Calculated properties

PET-MAD-S 1.6 (machine-learned potential) run on Be3Hg2ZnTe6 (space group P3m1) finished: elastic stiffness constant C44 = 21.18 GPa
GGA-PBE run on Nb3Co2Ga (space group Fd-3m) finished: mean atomic volume = 15.0 A^3/atom
r²SCAN run on Li2SrSnS4 (space group I-42m), at 2 GPa finished: me* = 0.72 m_e
GGA-PBE run on HgMn2SSe2 (space group Imm2) finished: mass per unit volume = 5.303 g/cc, average nearest-neighbor distance = 2.523 Å, unit cell dimension a = 4.202 Å, lattice parameter b = 4.212 Å, unit-cell parameter c = 17.71 Å, ⟨d⟩ from the Mn site to its 4 NNs = 2.530 Å
vdW-DF2 run on ZrNb5N6 (space group P-6m2) finished: mean atomic volume = 11.7 A^3/atom
GGA-PBE run on wurtzite cadmium selenide, +3% uniaxial strain along [11-20] finished: minimum optical phonon frequency ω_min at the Γ point (imaginary modes negative) = 34.71 cm-1
mBJ run on K2TaNbO6 (space group P4/mmm) finished: me* = 0.56 m_e
r²SCAN run on iridium diphosphide (space group P21/c) finished: me* = 0.81 m_e
GGA-PBEsol run on FeCo2NiB2 (space group Cm), +2% biaxial strain in the (010) plane (remark: doubtful: the average over energy may be far from the value at the Fermi level itself, and can even change the other way) finished: electronic density of states near the Fermi level (within about 0.2 eV) = 1.109 states/eV per atom
DFT-LDA run on NiRu (space group P4/mmm) finished: minimum optical phonon frequency ω_min at the Γ point (imaginary modes negative) = 183.5 cm-1
optB88-vdW run on Sc4AlN5 (space group R-3m) (remark: doubtful: it includes the strain energy of another functional's geometry) finished: formation energy per atom = -2.24 eV/atom
GGA-PBEsol run on t-zirconium dioxide, -1% uniaxial strain along [110] finished: minimum optical phonon frequency ω_min at the Γ point (imaginary modes negative) = 122.7 cm-1, mean electronic dielectric constant ε∞ = 5.590, mean long-wavelength refractive index = 2.364 [observed: ZrO2 (tetragonal, P42/nmc): refractive index = 2.05 (film, visible region, approximate); unstrained ZrO2 (tetragonal, P42/nmc): electronic permittivity = 4.9 (average over directions)]
GGA-PBE run on SrBiFeMnO6 (space group R3), -1.5% uniaxial strain along [0001] finished: mean atomic volume = 12.0 A^3/atom
GGA-PBEsol run on CdPbSSe (space group R3m), +1.6% biaxial strain in the (0001) plane, other dimensions held finished: average nearest-neighbor distance = 2.841 Å, shortest Se–X distance (X in the first shell) = 2.863 Å, longest Se bond length in the first coordination shell = 3.031 Å
DFT-LDA run on Hg2SeTe (space group R3m) finished: elastic stiffness constant C44 = 12.17 GPa, Poisson's ratio (Voigt–Reuss–Hill average) = 0.373, polycrystalline longitudinal sound velocity = 2.920 km s⁻¹, transverse wave speed cT in a polycrystalline solid = 1.315 km s⁻¹, Debye characteristic temperature from elastic data = 140.5 K
GGA-PBEsol run on Ta2O5 (space group Cmmm), +1% biaxial strain in the (100) plane finished: E(ε) − E(0) = 4.053 meV per atom, average in-plane stress (σxx + σyy)/2 (tensile > 0) = 4.815 GPa
DFT-LDA run on BaLi9Co2 (space group P6/mmm) finished: total magnetic moment per atom = 0.18 Bohr magnetons per atom
DFT-LDA run on calcium nitride hydride (space group P-3m1), on the lattice of Ca2NF finished: calculated electronic band gap = 1.75 eV
GGA-PBEsol run on Cu2MnGaSe4 (space group I-4), +1% uniaxial strain along [001] finished: mean atomic volume = 21.4 A^3/atom
GGA-PBE run on BaNi2As2 (space group I4/mmm), at 20 GPa finished: electronic density of states near the Fermi level (within about 0.2 eV) = 0.546 states/eV per atom
PET-OMat-S (machine-learned potential) run on TaWRe2P4 (space group Amm2) finished: K0 = 215 GPa
B3LYP run on ScAlN2 (space group P4/mmm), -1% uniaxial strain along [100] finished: calculated smallest valence-to-conduction band gap at the same k-point = 2.228 eV
DFT-LDA run on Co4NiPtCu2 (space group P2/m) finished: total magnetic moment per atom = 0.87 Bohr magnetons per atom
GGA-PBE run on SrZrTe6, two-dimensional crystal, +1.5% biaxial strain in its plane finished: electronic density of states near the Fermi level (within about 0.2 eV) = 0.417 states/eV per atom
PET-OMAD-S (machine-learned potential) run on YSc2AlN4 (space group P2/m) finished: minimum optical phonon frequency ω_min at the Γ point (imaginary modes negative) = -106.5 cm-1
GGA-PBE run on Pr2Ni3Ga7Si2 (space group Cmcm) finished: unit cell dimension a = 12.92 Å, lattice parameter b = 7.518 Å, unit-cell parameter c = 9.657 Å
PET-OMat-S (machine-learned potential) run on Ba2TiSnO6 (space group Fm-3m), +1.6% biaxial strain in the (001) plane finished: mean atomic volume = 14.2 A^3/atom
PET-MAD-S 1.6 (machine-learned potential) run on TiNbAlC (space group P-3m1), +0.75% biaxial strain in the (0001) plane finished: E(ε) − E(0) = 1.471 meV per atom, average in-plane stress (σxx + σyy)/2 (tensile > 0) = 2.189 GPa
LAK run on AgHgAsS3 (space group Cc) finished: me* = 0.65 m_e
PBE+U run on NaGdCu2F8 (space group I422) finished: unit cell dimension a = 5.523 Å, unit-cell parameter c = 10.45 Å
GGA-PBE run on cesium hexachlorotitanate (space group Fm-3m), +0.75% shear strain between [110] and [001] finished: E(ε) − E(0) = 0.025 meV per atom, shear component of the stress tensor = 0.039 GPa
PBE+D4 run on TlGaSSe, sheet (remark: doubtful) finished: electron affinity χ = 4.42 eV